Calculations on CuAlSe2(110) [I-42d] on top of BeTe(110) [F-43m] with r2SCAN+rVV10 yield an ideal work of adhesion of 1.16 J/m2, a minimum atom–atom separation across the interface of 2.21 Å and an interfacial dipole shift of 0.12 eV.
With r2SCAN+rVV10, we obtain for CaO2(001) [I4/mmm] on top of ZnS(100) [F-43m] an ideal work of separation (W_sep) of 0.61 J/m2, a closest atomic contact across the interface of 1.98 Å and an interface dipole potential step ΔV of -1.09 eV.
Calculations on R-3m As(0001) on P-3c1 Mg4Nb2O9(0001) with r2SCAN+rVV10 with HSE06 band edges (remark: this method failed a lab check: a barrier's change between two metals on one substrate) yield an n-type Schottky barrier height of 3.05 eV and a p-type Schottky barrier height of 2.20 eV.
Calculations on HfO2(100) [P42/nmc] on top of MgPdF6(01-12) [R-3] with r2SCAN+rVV10 yield an ideal work of separation (W_sep) of 0.68 J/m2, a closest atomic contact across the interface of 2.09 Å and an interface dipole potential step ΔV of -1.21 eV.
Calculations on In(101) deposited on anti-anatase-structured Mo2N(001) with r2SCAN+rVV10 yield a separation work of 2.04 J/m2, a work of adhesion (lesser of the work of separation and twice the metal surface energy) of 1.03 J/m2, a Young's contact angle of 0 deg and an interface distance d_int of 2.10 Å.
Calculations on AgScO2(0001) [R-3m] covered by PdF4(110) [Fdd2] with r2SCAN+rVV10 with HSE06 band edges yield a valence-band edge of PdF4 above that of AgScO2 of -1.71 eV and a conduction-band edge of PdF4 above that of AgScO2 of -2.27 eV.
Calculations on Co2AlSi2(01-11) [P-3m1] on top of YSi2(001) [I41/amd] with r2SCAN+rVV10 yield an ideal work of separation (W_sep) of 2.37 J/m2, a closest atomic contact across the interface of 2.18 Å and a contact potential difference Φ(Co2AlSi2) − Φ(YSi2) of 0.07 eV.
With r²SCAN, we obtain for a Hf5Ge3/4H-SiC(000-1) stack an interface energy of 1.76 J/m2.